HSE06 predicts that interstitial Pt in MgO [Fm-3m] (remark: the guest may have taken a host atom's site) has a minimum Pt–O interatomic distance in charge state +4 of 1.98 Å.

RPBE//rev-vdW-DF2 gives NH₂ adsorbed on HfN(100) exposing both Hf and N atoms (remark: the same calculation in rev-vdW-DF2 missed its lab check; the program warned about an electronic state) a reaction energy of formation from gaseous NH₃ and gaseous H₂ of -0.69 eV.

LAK on r2SCAN geometries predicts that an O atom (bonded to 4 Zn; 2.65 Å from the defect) at interstitial H (charge -1; as a hydroxyl; nearest metals Zn at 2.2 Å, In at 2.4 Å, Zn at 2.5 Å, In at 2.6 Å and Zn at 2.6 Å) in amorphous In-Zn oxide (In:Zn = 1:3) (remark: such values missed their lab check; a learned potential made the glass; it may ionize in a larger cell; metals trap two of the electrons, and in HSE06 such forms are almost never as stable as charge +1; includes a lasting rearrangement of the glass) has a C_Q(¹⁷O) of 1.12 MHz.

PBE0-D3(BJ) gives the gas-phase reaction BiCl2(OH) → BiCl2 + OH a Bi-O internuclear distance to the outgoing ligand in the undissociated reactant of 2.033 Å, a cumulative Wiberg-Mayer bond order of the leaving ligand to the remaining fragment of 0.81, a relaxed force constant of the bond that breaks of 302 N/m, a q_Bader(leaving ligand) in the reactant of -0.57 e and an electronic dissociation energy to frozen fragments of 327 kJ/mol.

PBEsol gives the asymmetric 90° grain boundary (1 0 -3)/(-5 3 6) in Os2Al3-type Ru2Al3 (remark: not checked against measurements) a GB energy of 1.59 J/m2.

r2SCAN+rVV10 gives brookite TiO₂(100) (Pbca, free-standing slab, 6 cation layers) (indexed with a = 9.2 Å, b = 5.4 Å, c = 5.1 Å, clean slab biaxially strained by -2%) (remark: not checked against measurements) an average bond length of 2-fold coordinated surface O of 1.83 Å, an average Bader charge of 2-fold coordinated surface O of -1.07 e, an average bond length of 3-fold coordinated surface O of 1.94 Å and an average Bader charge of 3-fold coordinated surface O of -1.16 e.

r2SCAN+rVV10 with HSE06 band edges gives Ti_Mo in molybdenite (MoS₂) [P6₃/mmc] (best-case growth conditions for incorporation, μ_Ti = -3.15 eV and μ_Mo = -1.56 eV with the elemental standard states as zero) (remark: not converged with the cell's size; not checked against measurements) a formation energy at the VBM for charge state 0 of 1.03 eV.

detailed balance with unit sticking on r2SCAN+rVV10//rev-vdW-DF2 predicts that N₂ adsorbed on Al-terminated γ-TiAl(110) (remark: the same calculation in rev-vdW-DF2 missed its lab check on binding energies; the slab's lower magnetic state isn't used) has a log10 of the desorption rate constant in s⁻¹ at 200 °C of 3.8, a log10 of the desorption rate constant in s⁻¹ at 300 °C of 6.1 and a log10 of the desorption rate constant in s⁻¹ at 400 °C of 7.6.